First-principles data

Compound  Functional  Remark  Result
Mo(NH)(CO)2* → Mo(CO)2* + NH* on the Mo/N-terminated β-Mo2N(001) surface  harmonic transition-state theory on optB88-vdW//rev-vdW-DF2  the same calculation in rev-vdW-DF2 missed its lab check on barriers  log10 of the forward rate constant in s⁻¹ at 200 °C 5.9; log10 of the forward rate constant in s⁻¹ at 300 °C 7.2; log10 of the forward rate constant in s⁻¹ at 400 °C 8.1
surface reaction C5H5* → cyclo[CCHCHCHCH]* + H* on Al$_3$Ti(110) (Al termination)  harmonic transition-state theory on rev-vdW-DF2  this method missed its lab check on barriers  log10 of the forward rate constant in s⁻¹ at 200 °C 3.6; log10 of the forward rate constant in s⁻¹ at 300 °C 5.2; log10 of the forward rate constant in s⁻¹ at 400 °C 6.3; log10 of the site-normalized backward rate constant in s⁻¹ at unit coverages, 300 °C 9.0